Formula, Symmetry, System, Theory, Remark, Result
amorphous InGaZnO4, -, "O atom (bonded to 2 In, 1 Ga and 1 Zn; 3.16 Å from the defect) at an O vacancy holding two H (charge 0; as two H on metals; the missing O was bonded to 1 Ga and 3 Zn; nearest metals Zn at 1.7 Å, Zn at 1.9 Å, Zn at 2.5 Å, Ga at 3.1 Å and In at 3.4 Å)", DFT-r2SCAN, such values missed their lab check; a learned potential made the glass, ¹⁷O NMR quadrupolar coupling parameter C_Q 2.83 MHz; EFG asymmetry parameter η 0.25
wz-Al₀.₆₇Sc₀.₃₃N with a cation-site Ga concentration of 8.33%, -, "no applied stress, one SQS realization with cell contents Al₂₈Sc₁₆Ga₄N₄₈", HSE06 on r²SCAN+rVV10 geometries, this method missed its lab check, theoretical energy gap (counting any defect levels) 4.58 eV
"substrate-free HfO₂ film 6 cation layers thick, cut parallel to the (100) plane of the cubic Fm-3m crystal", -, "adsorbate-free, no symmetry breaking allowed", one-shot HSE06 on r²SCAN+rVV10 orbitals and geometries, not checked against measurements; keeps its phase only while its symmetry is held; the k-mesh can miss a band edge, "electron affinity E_vac − E_C (bulk E_C, avg. of both faces) 3.39 eV"
gas-phase dissociative ionization e⁻ + WO(OMe) → W(OMe)⁺ + O + 2 e⁻, -, -, CCSD(T)//ωB97X-D3(BJ), not checked against measurements, 0 K thermochemical threshold energy 14.79 eV
"carbon interstitial at the Σ75 asymmetric grain boundary (3 4̄ 0)/(2 1̄1 10) in face-centered cubic copper, misorientation angle 52.2°", -, "ML-potential energy ranking 2 of 70 (1 = lowest energy), solute loading 1.04 atoms per nm²", DFT-r2SCAN, -, shortest C–Cu interatomic distance 1.97 angstrom; Bader charge of the C solute -1.04 e; Voronoi cell volume of the C solute 7.7 Å^3
Mg in place of one Al atom in the top plane of the Al-terminated Al3Ti(110) surface, -, -, BEEF-vdW on rescaled rev-vdW-DF2 geometries, the same calculation in rev-vdW-DF2 missed its lab check on pure metals, "energy to replace one aluminum atom with magnesium using the elemental solids as reservoirs 0.35 eV; E_seg (vs. equivalent site 5.4 Å deep, negative when this site is preferred) -0.78 eV"
reaction Ni(dmap)* + H* → Ni* + Hdmap* on Al/Ni-terminated NiAl(110), -, "Hdmap: 1-dimethylamino-2-propanol, dmap: 1-dimethylamino-2-propoxide", optB88-vdW//rev-vdW-DF2, this method puts whole depositions too far uphill, reaction energy for separately adsorbed reactants and products 1.24 eV
δ-ZnCl2(100), -, "reaction Zn* + en(g) → Zn(en)* (en = ethylenediamine) at a top Zn atom (originally bonded to 4 Cl), 1.82 nm² cell", rev-vdW-DF2//r²SCAN+rVV10, not checked against measurements, ΔE of ligand uptake -1.24 eV
"p(2×2)-reconstructed Si(100) slab (initially adsorbate-free, tilted dimers) with HF added at an areal density of 5.1 nm⁻²", -, "recoil ejection of SiF2 from the surface, single 5.607 eV recoil event, entire SiF₂ fragment knocked perpendicularly away from the surface, initially held by 2 Si–Si bonds with its Si atom 1.37 Å lower than the highest atom, lateral cell area 1.18 nm², 0 K", r²SCAN molecular dynamics, -, magnetisation integrated within the SiF₂ group's atomic spheres at t = 13.3 fs 0.00 μB; magnetisation integrated within the SiF₂ group's atomic spheres at t = 28.3 fs 0.00 μB; magnetisation integrated within the SiF₂ group's atomic spheres at t = 47.8 fs 0.00 μB; magnetisation integrated within the SiF₂ group's atomic spheres at t = 83.8 fs 0.17 μB; magnetisation integrated within the SiF₂ group's atomic spheres at t = 155.8 fs 0.00 μB; magnetisation integrated within the SiF₂ group's atomic spheres at t = 220.3 fs 0.00 μB
ZrHfO₄, Pc, "La incorporated on the Hf sublattice, polar orthorhombic phase, Hf and Zr in alternate (001) planes, charge 0, spin 1/2, about C1 symmetry, nucleus: O with 1 Hf at 2.02 Å, 1 Zr at 2.15 Å, 1 O at 2.28 Å and 1 La at 2.51 Å, 2.28 Å from the atom with the most spin", DD-PBE0 on HSE06 geometries, "a lower, rearranged state exists; the defect's images may have set the spin's place", isotropic ¹⁷O hyperfine constant A_iso -43.9 MHz; ¹⁷O anisotropic HFCC A_aniso (A∥ = A_iso + 2A_aniso) -63.0 MHz; C_Q(¹⁷O) -6.31 MHz; site spin magnetisation (Voronoi-cell integration) 0.392 electrons
InP, -, "P vacancy defect, total magnetic moment 1 μB for q = 0 and 0 μB for q = -1", DD-r²SCAN, one charge is never the lowest (negative U); such values missed their lab check, emission FWHM at 0 K for hole capture in charge state -1 0.15 eV
GeO₂ glass, -, "reaction Ge-O + H2 → Ge-H + H-O of one molecule with one Ge-O bond, after reaction at a typical 1.76 Å bond between the Ge under attack (4 O neighbors) and the leaving O (2 Ge neighbors, bond angle 126°)", r²SCAN+rVV10, a learned potential made the glass; reducing the cations instead may be far more favourable, Ge(attacked)–O(leaving) distance 3.58 angstrom; internuclear distance r between the target germanium and the molecule's hydrogen atom that attacks it 1.50 angstrom; distance between the molecule's attacking and transferred hydrogen atoms 2.03 angstrom; r(leaving O···transferred H) 0.97 angstrom